First-principles data

- silicon adatom on graphene: r²SCAN+rVV10 distance to the nearest C atom (at its lowest site) 2.24 Å, height above the clean surface's outermost atom (at its lowest site) 2.30 Å, Bader charge (at its lowest site) 0.38 e, magnitude of its Hirshfeld spin moment (at its lowest site) 1.14 μB
- hydrogen transfer from adsorbed C2H2 to the N-terminated ε-TaN(10-11) surface to form adsorbed CHC: r²SCAN+rVV10//rev-vdW-DF2 (remark: not checked against measurements) reaction energy (each species adsorbed separately) 0.06 eV
- clean ruthenium (0001) surface, reaction MoO2Cl2 → MoO2Cl* + Cl*, surface cell area 1.01 nm²: r²SCAN+rVV10 (remark: not checked against measurements) reaction energy (from the separated reactants to the adsorbed products, with the surface annealed) -4.22 eV
- InGaZnO4 (space group P2/m), Al on Ga's site next to a vacancy of Ga, Ga and Zn ordered in rows, charge -2, spin 1/2, about Cs symmetry, nucleus: Ga with 4 O at 1.80 to 1.94 Å, 4.09 Å from the atom with the most spin, mean of 2 alike: HSE06 hybrid DFT (remark: the isotropic part lacks core polarization) isotropic ⁶⁹Ga hyperfine coupling a -2.60 MHz, axial ⁶⁹Ga hyperfine coupling b (A∥ = a + 2b) 0.20 MHz
- one Ru atom on free-standing pristine monolayer h-BN, at 4% biaxial tension, at the transition state for passing through: r²SCAN+rVV10 distance from the sheet's mid-plane 0.00 Å, Bader charge of Ru 0.28 e, Hirshfeld moment of Ru 1.48 μB, net spin moment 2 μB, shortest Ru-B distance 1.90 Å, shortest Ru-N distance 1.95 Å
- organosilicate glass (SiCOH) with two methyl groups to three Si (modelled as Si27C18O45H54), one HF molecule: transition-state theory on r²SCAN+rVV10 (remark: not checked against measurements; the glass is a bond-switching model; may hold only below about 10^3 Pa; uncertain by an order of magnitude or more; a real film may be far more permeable; in some cells what the saddle joins is unconfirmed, or a lower path may be missing, or the top is approximate, as no saddle converged, or the gas only turns or shifts at the saddle, or one of the path's saddles is unconfirmed, so the barrier may be too low) log10 of the permeability in mol/(m s Pa) (dilute gas, 25 °C, median over 5 cells) -10.1
- tetragonal (P4mm) BaTiO3(001) sandwiched between short-circuited Pt(001) electrodes, 9 cation planes thick, ending in BaO, fcc Pt strained to fit the film, abrupt single-domain model: LDA on r²SCAN+rVV10 geometries (remark: the same calculation in HSE06 missed its lab check; the film is so thin that its interfaces distort its middle) electron barrier (interface that the polarization points away from) 0.43 eV, electron barrier (interface that the polarization points toward) 0.61 eV, hole barrier (interface that the polarization points away from) 1.36 eV, hole barrier (interface that the polarization points toward) 1.18 eV
- HZO (space group Pc), Ag atom occupying a Hf lattice site (AgHf), ordered alloy, ground-state structure in each charge state: r2SCAN meta-GGA (remark: the supercell may bias an open shell's anisotropy; not checked against measurements) lowest principal value of the elastic dipole (positive if it expands the crystal) (charge -2, Fermi level at the valence band top) 3.7 eV, middle principal value of the elastic dipole (positive if it expands the crystal) (charge -2, Fermi level at the valence band top) 8.5 eV, highest principal value of the elastic dipole (positive if it expands the crystal) (charge -2, Fermi level at the valence band top) 13.7 eV